Calculated properties

PBEsol predicts that the (001) orthorhombic perovskite barium hafnium sulfide surface (slab thickness = 13.8 Å) has a mean distance to the nearest neighbour of 2.566 Å, a distance between the film's outermost nuclei of 13.11 Å and a shortest distance between two atoms of 2.341 Å.
r2SCAN+SOC predicts that the (010) MgPdGa surface [Pnma] (slab thickness = 8.3 Å) (remark: doubtful) has a density of states within about 0.2 eV of the Fermi level of 0.315 states/eV per atom.
r2SCAN+rVV10 predicts that InMnBr3 [Pnma] has a calculated widest gap near the Fermi level of 2.054 eV and a calculated gap between filled and empty levels of 2.054 eV.
LDA predicts that P_S in PdPt3S4 [P42/m] (1 of 16 replaced) (remark: doubtful: it includes the strain energy of another functional's geometry) has a substitution energy of 0.69 eV.
optB88-vdW predicts that W_Cr in MoCr4Pt [F-43m] (1 of 16 replaced) has a substitution energy of 0.57 eV.
rev-vdW-DF2 predicts that the (110) HfPdAgAl surface [F-43m] (slab thickness = 13.6 Å) has a work function of 4.43 eV.
r2SCAN gives a neutral Mn vacancy in rhodochrosite (MnCO3) [R-3c] (40-atom cell) a mean outward shift of the defect site's first shell of neighbours of 0.227 Å and a largest shift of a host atom of 0.313 Å.
r2SCAN gives La6C2BiSb [Fm-3m] a density of 6.990 g/cm³, a mean distance to the nearest neighbour of 2.819 Å, a lattice constant a of 10.41 Å, a mean distance from Sb to its 12 nearest neighbours of 3.682 Å and a mean distance from Bi to its 12 nearest neighbours of 3.682 Å.
sX-LDA gives the (110) CsBr2 surface [I4/mmm] (slab thickness = 13.8 Å) a calculated smallest direct gap of 2.943 eV.
N12 predicts that neutral V_Sr in Sr2Cu4GeAs3 [P-4m2] (periodic cell with 30 atoms) has a density of states within about 0.4 eV of the Fermi level of 0.365 states/eV per atom.
LDA gives the (110) surface of AgP3O8 [C2/m] (12.3 Å film) an ionization energy of 6.55 eV.
HSE06 gives the (11-20) surface of CaCu2Si [R-3m] (8.1 Å film) a calculated band gap of 0.00 eV.